DFT-LDA gives ordered W0.5Mo0.5Se0.25S1.75 (space group P1, #1) (remark: doubtful: it includes the strain energy of another functional's geometry) a ΔH_mix relative to WMoSe4 (Cm) and WMoS4 (Cm) of 1.404 meV/atom.